DFT-HSE06 run on amorphous InGaZnO₄ with an O vacancy, quenched at a rate of 3 K/ps, 168-atom cell, configuration 8 (remark: a learned potential made the glass; not checked against measurements; the RPA puts such levels lower in energy; corrected for the glass's own relaxation) finished: transition level below conduction band (+2/0, between each charge's most stable site) = -0.24 eV